{"formula": "Ga4NAs3", "sg": "Amm2", "xc": "GFN1-xTB (tight binding)", "remark": "without LO-TO splitting", "maximum zone-center phonon frequency (no LO-TO splitting) [cm-1]": 320}
{"formula": "orthorhombic Lu1 O3 Y1", "sg": "No. 62", "case": "under biaxial strain of +4.5% in the (001) plane, other dimensions fixed", "xc": "r²SCAN", "remark": "without LO-TO splitting", "maximum zone-center phonon frequency (no LO-TO splitting) [cm-1]": 592}
{"formula": "monoclinic Co1 Ta5", "sg": "No. 10", "xc": "HSE", "calculated band gap Eg [eV]": 0.00}
{"formula": "orthorhombic F5 In1 Sn1", "sg": "No. 71", "case": "under biaxial strain of +1.5% in the (001) plane", "xc": "AM05", "elastic strain energy [meV/atom]": 2.755, "mean in-plane stress (negative in compression) [GPa]": 1.362}
{"formula": "trigonal Hf1 S4 Se6 Sn4", "sg": "No. 156", "xc": "LDA", "remark": "doubtful: it includes the strain energy of another functional's geometry", "enthalpy of formation [eV atom⁻¹]": -0.60}
{"formula": "trigonal Mg3 S7 Se1 Zn5", "sg": "No. 156", "xc": "GGA-PBEsol", "lowest optical phonon frequency at Γ (imaginary shown as negative) [cm-1]": 25.09, "⟨ε∞⟩": 5.432, "κl,avg (300 K) [W/mK]": 10.30, "phonon thermal conductivity perpendicular to the c-axis at room temperature [W/mK]": 12.51, "lattice thermal conductivity κL along c at room temperature [W/mK]": 5.884, "average lattice thermal conductivity of the isotopically pure crystal at room temperature [W/mK]": 10.71}
{"formula": "trigonal In2 Mg1 Pt3", "sg": "No. 164", "xc": "GGA-PBEsol", "enthalpy of formation [eV atom⁻¹]": -0.56}
{"formula": "orthorhombic Al3 Ga1 P3 Sb1", "sg": "No. 25", "xc": "GFN1-xTB (tight binding)", "mean atomic volume [Å³ per atom]": 22.5}